Calculated properties

rocksalt HfC [No. 225], +3% shear strain between [001] and [110]
functional: GGA-PBE
density of electronic states g(E) within roughly 0.2 eV on either side of the Fermi level: 0.140 states/eV per atom
strain energy Es: 6.211 meV/atom
σ_shear: 5.294 GPa

AlB2-type NbB2, -0.5% uniaxial strain along [0001]
functional: WC
density of electronic states g(E) within roughly 0.2 eV on either side of the Fermi level: 0.333 states/eV per atom
mean Fermi velocity ⟨vF⟩: 8.290 10⁵ m/s
strain energy Es: 0.314 meV/atom
uniaxial stress (+ tensile, − compressive): -1.812 GPa

TaPd2 [No. 71]
functional: optB88-vdW
density of electronic states g(E) within roughly 0.2 eV on either side of the Fermi level: 0.598 states/eV per atom
mean Fermi velocity ⟨vF⟩: 5.130 10⁵ m/s

CSi3 [No. 115]
functional: r²SCAN
remark: doubtful
density of electronic states g(E) within roughly 0.2 eV on either side of the Fermi level: 0.075 states/eV per atom

BaIn4 [I4/mmm]
functional: DFT-LDA
density of electronic states g(E) within roughly 0.2 eV on either side of the Fermi level: 0.262 states/eV per atom

NiAl2 [No. 164]
functional: rSCAN
density of electronic states g(E) within roughly 0.2 eV on either side of the Fermi level: 0.391 states/eV per atom

MoIr3 [No. 187]
functional: GGA-PBEsol
density of electronic states g(E) within roughly 0.2 eV on either side of the Fermi level: 0.843 states/eV per atom
mean Fermi velocity ⟨vF⟩: 4.734 10⁵ m/s
Drude plasma energy ħω_p averaged over directions: 6.679 eV
intraband plasma energy for polarisation parallel to the basal plane: 7.369 eV
bare c-axis plasma frequency ωp,c: 5.021 eV
(ρλ)_avg over directions: 6.682 10⁻¹⁶ Ω m²

PtCoO2 delafossite, +1.5% biaxial strain in the (0001) plane
functional: r²SCAN
density of electronic states g(E) within roughly 0.2 eV on either side of the Fermi level: 0.102 states/eV per atom
Drude plasma energy ħω_p averaged over directions: 4.769 eV
intraband plasma energy for polarisation parallel to the basal plane: 5.840 eV
bare c-axis plasma frequency ωp,c: 0.127 eV
(ρλ)_avg over directions: 22.68 10⁻¹⁶ Ω m²
basal-plane ρλ: 15.12 10⁻¹⁶ Ω m²

NbWMo [I4mm]
functional: r²SCAN
density of electronic states g(E) within roughly 0.2 eV on either side of the Fermi level: 0.395 states/eV per atom
mean Fermi velocity ⟨vF⟩: 8.179 10⁵ m/s

TaMo [No. 221]
functional: GGA-PBEsol
density of electronic states g(E) within roughly 0.2 eV on either side of the Fermi level: 0.590 states/eV per atom
Drude plasma energy ħω_p averaged over directions: 8.182 eV
(ρλ)_avg over directions: 6.651 10⁻¹⁶ Ω m²

rocksalt LaTe, -4.5% biaxial strain in the (111) plane, other dimensions held
functional: r²SCAN
density of electronic states g(E) within roughly 0.2 eV on either side of the Fermi level: 0.588 states/eV per atom
mean Fermi velocity ⟨vF⟩: 7.296 10⁵ m/s
strain energy Es: 57.71 meV/atom
average in-plane stress (tensile positive): -6.643 GPa

rock-salt TiC [Fm-3m]
functional: WC
density of electronic states g(E) within roughly 0.2 eV on either side of the Fermi level: 0.149 states/eV per atom
Drude plasma energy ħω_p averaged over directions: 3.587 eV
(ρλ)_avg over directions: 23.61 10⁻¹⁶ Ω m²

LiMgPdSn [No. 216]
functional: DFT-LDA
density of electronic states g(E) within roughly 0.2 eV on either side of the Fermi level: 0.261 states/eV per atom
mean Fermi velocity ⟨vF⟩: 9.906 10⁵ m/s

SrZn2Sb2 [P-3m1]
functional: PW91
remark: doubtful
density of electronic states g(E) within roughly 0.2 eV on either side of the Fermi level: 0.038 states/eV per atom

SrRh2Ge2 [No. 139]
functional: r2SCAN+rVV10
density of electronic states g(E) within roughly 0.2 eV on either side of the Fermi level: 0.274 states/eV per atom

HfTaCN [No. 156]
functional: AM05
density of electronic states g(E) within roughly 0.2 eV on either side of the Fermi level: 0.198 states/eV per atom
mean Fermi velocity ⟨vF⟩: 5.020 10⁵ m/s

alpha-Sn
functional: r²SCAN
density of electronic states g(E) within roughly 0.2 eV on either side of the Fermi level: 0.032 states/eV per atom

MgPdBi [No. 216]
functional: DFT-LDA
density of electronic states g(E) within roughly 0.2 eV on either side of the Fermi level: 0.370 states/eV per atom
mean Fermi velocity ⟨vF⟩: 8.665 10⁵ m/s

A15 Nb3Sn [No. 223]
functional: r2SCAN+SOC
density of electronic states g(E) within roughly 0.2 eV on either side of the Fermi level: 1.385 states/eV per atom

NbSiC2 [No. 115]
functional: GGA-PBE
density of electronic states g(E) within roughly 0.2 eV on either side of the Fermi level: 0.654 states/eV per atom
mean Fermi velocity ⟨vF⟩: 3.452 10⁵ m/s

W3Si [No. 223], on the lattice of Cr3Si
functional: r²SCAN
density of electronic states g(E) within roughly 0.2 eV on either side of the Fermi level: 0.293 states/eV per atom

fcc Hf
functional: optB86b-vdW
density of electronic states g(E) within roughly 0.2 eV on either side of the Fermi level: 1.444 states/eV per atom
mean Fermi velocity ⟨vF⟩: 4.724 10⁵ m/s
Drude plasma energy ħω_p averaged over directions: 6.520 eV
(ρλ)_avg over directions: 5.987 10⁻¹⁶ Ω m²
E − E_hcp: 70.29 meV/atom

L21 HfPd2Ga
functional: DFT-LDA
density of electronic states g(E) within roughly 0.2 eV on either side of the Fermi level: 0.564 states/eV per atom
mean Fermi velocity ⟨vF⟩: 4.497 10⁵ m/s

B2 ScAg [Pm-3m]
functional: GGA-PBE
density of electronic states g(E) within roughly 0.2 eV on either side of the Fermi level: 0.839 states/eV per atom
mean Fermi velocity ⟨vF⟩: 4.438 10⁵ m/s
Drude plasma energy ħω_p averaged over directions: 4.992 eV
(ρλ)_avg over directions: 10.26 10⁻¹⁶ Ω m²

MAX-phase Zr2InN
functional: r²SCAN
density of electronic states g(E) within roughly 0.2 eV on either side of the Fermi level: 0.403 states/eV per atom

AuGa2 [Fm-3m]
functional: GGA-PBEsol
density of electronic states g(E) within roughly 0.2 eV on either side of the Fermi level: 0.301 states/eV per atom
mean Fermi velocity ⟨vF⟩: 11.38 10⁵ m/s
Voigt–Reuss–Hill shear modulus: 17.85 GPa
VRH-averaged elastic modulus E: 50.14 GPa
C11: 101.9 GPa
C12: 79.77 GPa

B1 YSe, +2% biaxial strain in the (001) plane, other dimensions held
functional: GGA-PBE
density of electronic states g(E) within roughly 0.2 eV on either side of the Fermi level: 0.539 states/eV per atom
mean Fermi velocity ⟨vF⟩: 7.742 10⁵ m/s
strain energy Es: 11.76 meV/atom
average in-plane stress (tensile positive): 3.770 GPa

Ti2AlC MAX phase [P63/mmc], +3% biaxial strain in the (0001) plane
functional: r²SCAN
density of electronic states g(E) within roughly 0.2 eV on either side of the Fermi level: 0.321 states/eV per atom
strain energy Es: 26.52 meV/atom
average in-plane stress (tensile positive): 9.711 GPa

NiCoSi2 [P4/mmm]
functional: GGA-PBEsol
density of electronic states g(E) within roughly 0.2 eV on either side of the Fermi level: 0.522 states/eV per atom
mean Fermi velocity ⟨vF⟩: 3.976 10⁵ m/s
Drude plasma energy ħω_p averaged over directions: 5.410 eV
intraband plasma energy for polarisation parallel to the basal plane: 5.555 eV
bare c-axis plasma frequency ωp,c: 5.109 eV
(ρλ)_avg over directions: 8.903 10⁻¹⁶ Ω m²

LaNi [No. 63]
functional: GGA-PBE
density of electronic states g(E) within roughly 0.2 eV on either side of the Fermi level: 0.832 states/eV per atom
mean Fermi velocity ⟨vF⟩: 3.947 10⁵ m/s

AgIn [P3m1]
functional: GGA-PBE
remark: doubtful
density of electronic states g(E) within roughly 0.2 eV on either side of the Fermi level: 0.327 states/eV per atom
mean Fermi velocity ⟨vF⟩: 10.64 10⁵ m/s

CSi2 [No. 119]
functional: GGA-PBEsol
density of electronic states g(E) within roughly 0.2 eV on either side of the Fermi level: 0.226 states/eV per atom